Computed values

formula & space group & case & theory & result \\
\hline
Fr₂HgO₂ & I4/mmm & - & r2SCAN+rVV10 & calculated density 7.75 g/cm3; energy above the convex hull of competing phases -231 meV per atom \\
Mg13ZnGe14Sb27P & P1 & - & HSEsol & calculated density 4.67 g/cm3; energy above the convex hull of competing phases 103 meV per atom \\
Sr₄Bi₂Se & I-42d & - & r2SCAN+rVV10 & calculated density 5.78 g/cm3; energy above the convex hull of competing phases 24 meV per atom; cohesive energy 3.67 eV atom⁻¹ \\
PbZn₃S₄ & I-42m & - & r2SCAN+rVV10 & calculated density 4.90 g/cm3; energy above the convex hull of competing phases 149 meV per atom; cohesive energy 3.31 eV atom⁻¹ \\
WMo₂Te₆ & Pmn2₁ & - & r2SCAN+rVV10 & calculated density 8.04 g/cm3; energy above the convex hull of competing phases 9 meV per atom; cohesive energy 4.17 eV atom⁻¹; density of states at the Fermi level 0.17 per eV per atom \\
Tl₂HfO₃ & Pnma & - & DFT-r2SCAN & calculated density 9.85 g/cm3; energy above the convex hull of competing phases 46 meV per atom; cohesive energy 5.36 eV atom⁻¹ \\
Sr₃Pt₂ & R-3 & - & DFT-r2SCAN & calculated density 7.29 g/cm3; energy above the convex hull of competing phases -13 meV per atom; cohesive energy 4.16 eV atom⁻¹; density of states at the Fermi level 0.39 per eV per atom \\
CsIr₃O₆ & P6₃/mmc & spin polarisation off & DFT-r2SCAN & calculated density 7.76 g/cm3; cohesive energy 4.64 eV atom⁻¹; density of states at the Fermi level 0.753 per eV per atom \\
In₇Te₈Cl₅ & P1 & - & r2SCAN+rVV10 & calculated density 4.96 g/cm3; energy above the convex hull of competing phases 90 meV per atom; cohesive energy 2.93 eV atom⁻¹ \\
Ba₂Sc₂(B₂O₅)(BO₃)₂ & C2/c & - & DFT-r2SCAN & calculated density 4.14 g/cm3; energy above the convex hull of competing phases -4 meV per atom; cohesive energy 6.75 eV atom⁻¹ \\
Y₄TiGe₃O₁₄ & R-3m & - & DFT-r2SCAN & calculated density 5.68 g/cm3; energy above the convex hull of competing phases 2 meV per atom; cohesive energy 6.35 eV atom⁻¹ \\
MgPtO₂(OH)₂ & P4₂/m & - & DFT-r2SCAN & calculated density 5.69 g/cm3; energy above the convex hull of competing phases 62 meV per atom; cohesive energy 4.31 eV atom⁻¹ \\
Na₂BaO₂ & P-3m1 & - & r2SCAN+rVV10 & calculated density 4.31 g/cm3; energy above the convex hull of competing phases 6 meV per atom; cohesive energy 3.99 eV atom⁻¹ \\
BiCu₁₆Zn₇AlGe₇S₃₂ & P-42m & - & B3LYP & calculated density 4.16 g/cm3 \\
PdHf15O32 & C2 & - & DFT-r2SCAN & calculated density 9.39 g/cm3; energy above the convex hull of competing phases 39 meV per atom; cohesive energy 7.52 eV atom⁻¹ \\
Cu₂Ga₄O₇ & C2/m & - & r2SCAN+U & calculated density 6.08 g/cm3; energy above the convex hull of competing phases 24 meV per atom \\